compound  symmetry  case  method  remark  result  measured
orthorhombic NaBF₄  -  +1.2% uniaxial strain along [001]  DFT-PBEsol  -  longest distance from Na to its first shell of neighbours 2.543 Å; mean transverse strain -0.175 %  -
trigonal Ba₆NiAu  P3̄1c  -  DFT-HSE06  -  theoretical band gap 0.00 eV  -
Mg2SnCdSe4  C2/m  -1.5% biaxial strain in the (010) plane  PET-MAD-S 1.6 (machine-learned potential)  -  energy relative to the unstrained cell 3.864 meV/atom; mean in-plane stress, positive in tension -1.817 GPa  -
monoclinic CdZn₂HgSe₃Te  Cm  Cm order with 50% unlike pairs  Stillinger-Weber (force field)  -  volume 26.7 Å³/atom  -
MnGeN2  P63/mmc  -  DFT (LDA)  -  density of states within about 0.2 eV of the Fermi level 0.472 states/eV per atom; spin polarisation near the Fermi level 0.63 %; largest spin moment on one atom 2.108 μB  MnGeN2 (phase not stated): ordered moment 4.8 μB (for Mn, 4.2 K)
monoclinic C₂F₆Se  P2₁/m  -  SevenNet-0 (machine-learned potential)  doubtful: it includes the strain energy of another functional's geometry  formation energy -1.18 eV/atom  -
tetragonal SnGe₃Pb₆  I4̄m2  -3% biaxial strain in the (001) plane  v2-sregTM  -  density of states within about 0.2 eV of the Fermi level 0.172 states/eV per atom  -
monoclinic CoPtNi₂Si₄  Pm  -  DFT-PBEsol  -  volume 12.5 Å³/atom  -
rhombohedral YLuO₃  R3̄c  -  DFT-HSE06  -  theoretical band gap 4.84 eV  -
hexagonal PdPtNi₆  P6̄m2  no spin  BLYP  -  density of states within about 0.2 eV of the Fermi level 2.985 states/eV per atom  -
rhombohedral BaReF₆  R3̄m  -  TM  -  formation energy -2.85 eV/atom  -
hexagonal Nb₄HgAlC₂  P6̄m2  -  DFT-PBEsol  -  density of states within about 0.2 eV of the Fermi level 0.386 states/eV per atom  -